Calculated properties

We ran LAK on r2SCAN geometries on a Ga atom (bonded to 4 O; 3.59 Å from the defect) at an O vacancy holding two H (charge 0; as two H on metals; the missing O was bonded to 4 Zn; nearest metals Zn at 1.6 Å, Zn at 1.8 Å, Zn at 2.3 Å, Zn at 2.6 Å and Zn at 3.4 Å) in amorphous Ga-Zn oxide (Ga:Zn = 1:2) (remark: such values missed their lab check; a learned potential made the glass; the sign means little, as η is near 1) and found that its quadrupole coupling C_Q of ⁷¹Ga is 8.0 MHz.

We ran LAK on r2SCAN geometries on a Ga atom (bonded to 4 O; 3.90 Å from the defect) at interstitial H (charge -1; as H on metal; nearest metals Ga at 1.6 Å, Ga at 2.3 Å, Ga at 2.4 Å, Ga at 2.8 Å and Ga at 3.0 Å) in In-Ga-O in the amorphous phase (In:Ga at. ratio 1:5) (remark: such values missed their lab check; a learned potential made the glass; usually not the lowest form at this charge) and found that its quadrupole coupling C_Q of ⁷¹Ga is -8.4 MHz.

We ran HSE06 on r2SCAN geometries on a Ga atom (neighbours O at 1.79, 1.85, 1.86 and 1.90 Å; nearest metal In at 2.99 Å; 2.53 Å from the defect) at interstitial H (charge +1; as a hydroxyl; nearest metals Ga at 2.5 Å, In at 2.7 Å, Zn at 2.7 Å, Zn at 2.7 Å and Zn at 2.9 Å) in amorphous oxide with a metal composition of In:Ga:Zn = 1:1:2 (remark: such values missed their lab check; a learned potential made the glass) and found that its quadrupole coupling C_Q of ⁷¹Ga is -25.8 MHz and its field-gradient asymmetry η is 0.61.

We ran HSE06 on r2SCAN geometries on a Ga atom (bonded to 4 O; 3.67 Å from the defect) at an O vacancy (charge 0; the missing O was bonded to 1 In and 2 Ga; nearest metals In at 1.6 Å, Ga at 1.7 Å, Ga at 2.4 Å, Ga at 3.2 Å and Ga at 3.7 Å) in In-Ga-O in the amorphous phase (In:Ga at. ratio 1:2) (remark: such values missed their lab check; a learned potential made the glass) and found that its quadrupole coupling C_Q of ⁷¹Ga is 15.0 MHz.

We ran HSE06 on r2SCAN geometries on a Ga atom (with a share of the trapped electrons; neighbours O at 1.88, 1.93 and 1.95 Å; nearest metal Zn at 2.42 Å; 2.78 Å from the defect) at interstitial H (charge -1; as a hydroxyl; nearest metals Ga at 2.4 Å, Ga at 2.6 Å, Ga at 2.8 Å, Ga at 2.9 Å and Ga at 3.1 Å) in Ga-Zn-O in the amorphous phase (Ga:Zn at. ratio 2:1) (remark: such values missed their lab check; a learned potential made the glass; metals trap two of the electrons) and found that its quadrupole coupling C_Q of ⁷¹Ga is -25.3 MHz and its field-gradient asymmetry η is 0.20.

When a Ga atom (with a share of the trapped electrons; neighbours O at 1.85, 1.89 and 1.92 Å; nearest metal Ga at 2.49 Å; 1.52 Å from the defect) at an O vacancy (charge 0; the missing O was bonded to 3 Ga; nearest metals Ga at 1.5 Å, Ga at 1.5 Å, Ga at 2.0 Å, Ga at 3.2 Å and Zn at 3.3 Å) in Ga-Zn-O in the amorphous phase (Ga:Zn at. ratio 5:1) is calculated with LAK on r2SCAN geometries (remark: such values missed their lab check; a learned potential made the glass; the sign means little, as η is near 1), the quadrupole coupling C_Q of ⁷¹Ga is -18.4 MHz and the field-gradient asymmetry η is 0.94.

When a Ga atom (bonded to 5 O and 1 H; to 5 O without the defect; 1.90 Å from the defect) at an O vacancy with one H 2.2 Å away (charge -1; as H on metal; the missing O was bonded to 1 In, 1 Ga and 1 Zn; the metals nearest to the vacant site are In at 1.6 Å, Ga at 1.7 Å, Zn at 2.5 Å, Zn at 2.7 Å and Ga at 3.7 Å) in amorphous InGaZnO4 is calculated with HSE06 on r2SCAN geometries (remark: such values missed their lab check; a learned potential made the glass; metals trap two of the electrons, and in HSE06 such forms are almost never as stable as charge +1), the quadrupole coupling C_Q of ⁷¹Ga is -12.3 MHz.

We ran r2SCAN with semicore states on a Ga atom (bonded to 4 O at 1.80 to 1.87 Å) in amorphous oxide with a metal composition of In:Ga:Zn = 1:4:1 (defect-free quenched configuration #7) (remark: such values missed their lab check; a learned potential made the glass) and found that its quadrupole coupling C_Q of ⁷¹Ga is -19.7 MHz.

When a Ga atom (bonded to 4 O; 3.60 Å from the defect) at an O vacancy (charge 0; the missing O was bonded to 1 In and 2 Ga; nearest metals Ga at 1.6 Å, In at 1.7 Å, Ga at 2.8 Å, Ga at 3.2 Å and Ga at 3.6 Å) in amorphous oxide with a metal composition of In:Ga:Zn = 2:3:1 is calculated with HSE06 on r2SCAN geometries (remark: such values missed their lab check; a learned potential made the glass; includes a lasting rearrangement of the glass), the quadrupole coupling C_Q of ⁷¹Ga is -16.0 MHz.

When a Ga atom (bonded to 4 O; 3.83 Å from the defect) at an O vacancy (charge 0; the missing O was bonded to 1 In and 2 Zn; nearest metals Zn at 1.8 Å, In at 1.8 Å, Zn at 1.8 Å, In at 3.4 Å and In at 3.4 Å) in amorphous oxide with a metal composition of In:Ga:Zn = 1:3:2 is calculated with r²SCAN (remark: such values missed their lab check; a learned potential made the glass), the quadrupole coupling C_Q of ⁷¹Ga is 10.0 MHz and the field-gradient asymmetry η is 0.42.

When a Ga atom (bonded to 4 O; 3.65 Å from the defect) at an O vacancy holding one H (charge -1; as H on metal; the missing O was bonded to 1 In and 3 Zn; nearest metals Zn at 1.7 Å, Zn at 1.9 Å, Zn at 2.0 Å, In at 2.4 Å and Zn at 3.6 Å) in amorphous oxide with a metal composition of In:Ga:Zn = 1:1:4 is calculated with HSE06 on r2SCAN geometries (remark: such values missed their lab check; a learned potential made the glass; it may ionize in a larger cell; metals trap two of the electrons, and in HSE06 such forms are almost never as stable as charge +1; includes a lasting rearrangement of the glass), the quadrupole coupling C_Q of ⁷¹Ga is 9.5 MHz.

When a Ga atom (bonded to 5 O at 1.83 to 2.22 Å) (the lower in coupling of 2 such) in amorphous oxide with a metal composition of In:Ga:Zn = 3:2:1 (defect-free quenched configuration #4) is calculated with LAK on r2SCAN geometries (remark: such values missed their lab check; a learned potential made the glass), the quadrupole coupling C_Q of ⁷¹Ga is -24.4 MHz.

We ran LAK on r2SCAN geometries on a Ga atom (bonded to 4 O at 1.81 to 1.95 Å) (the higher in coupling of 2 such) in Ga-Zn-O in the amorphous phase (Ga:Zn at. ratio 1:1) (defect-free quenched configuration #5) (remark: such values missed their lab check; a learned potential made the glass) and found that its quadrupole coupling C_Q of ⁷¹Ga is 25.9 MHz.

We ran LAK on r2SCAN geometries on a Ga atom (bonded to 4 O; 3.47 Å from the defect) at an O vacancy (charge 0; the missing O was bonded to 1 In and 2 Ga; nearest metals In at 1.3 Å, Ga at 1.6 Å, In at 3.5 Å, Ga at 3.5 Å and Ga at 3.5 Å) in amorphous In-Ga oxide (In:Ga = 1:1) (remark: such values missed their lab check; a learned potential made the glass; includes a lasting rearrangement of the glass; the sign means little, as η is near 1) and found that its quadrupole coupling C_Q of ⁷¹Ga is -9.9 MHz.

We ran r²SCAN on a Ga atom (bonded to 4 O; 3.67 Å from the defect) at interstitial H (charge +1; as a hydroxyl; nearest metals Ga at 2.3 Å, Ga at 2.6 Å, Ga at 2.7 Å, Ga at 2.7 Å and Ga at 2.9 Å) in Ga2O3 with an amorphous structure (remark: such values missed their lab check; a learned potential made the glass; the sign means little, as η is near 1) and found that its quadrupole coupling C_Q of ⁷¹Ga is -20.3 MHz and its field-gradient asymmetry η is 1.

We ran r²SCAN on a Ga atom (bonded to 4 O; 2.52 Å from the defect) at an O vacancy holding one H (charge -1; as H on metal; the missing O was bonded to 4 Zn; nearest metals Zn at 1.6 Å, Zn at 1.8 Å, Zn at 1.8 Å, Zn at 2.3 Å and Zn at 3.1 Å) in amorphous In-Ga-Zn oxide (In:Ga:Zn = 1:3:6) (remark: such values missed their lab check; a learned potential made the glass; metals trap two of the electrons, and in HSE06 such forms are almost never as stable as charge +1) and found that its quadrupole coupling C_Q of ⁷¹Ga is -10.9 MHz and its field-gradient asymmetry η is 0.37.

When a Ga atom (bonded to 5 O; 2.92 Å from the defect) at an O vacancy with one H 2.3 Å away (charge -1; as H on metal; the missing O was bonded to 1 In, 2 Ga and 1 Zn; the metals nearest to the vacant site are Ga at 1.6 Å, In at 1.7 Å, Ga at 2.5 Å, Zn at 2.6 Å and In at 3.7 Å) in amorphous oxide with a metal composition of In:Ga:Zn = 1:2:1 is calculated with r²SCAN (remark: such values missed their lab check; a learned potential made the glass; metals trap two of the electrons, and in HSE06 such forms are almost never as stable as charge +1), the quadrupole coupling C_Q of ⁷¹Ga is 11.1 MHz and the field-gradient asymmetry η is 0.71.

When a Ga atom (bonded to 4 O; 2.87 Å from the defect) at interstitial H (charge -1; as H on metal; nearest metals In at 1.9 Å, In at 2.0 Å, Zn at 2.7 Å, Ga at 2.9 Å and In at 3.4 Å) in amorphous oxide with a metal composition of In:Ga:Zn = 3:1:1 is calculated with HSE06 on r2SCAN geometries (remark: such values missed their lab check; a learned potential made the glass; usually not the lowest form at this charge), the quadrupole coupling C_Q of ⁷¹Ga is -20.5 MHz.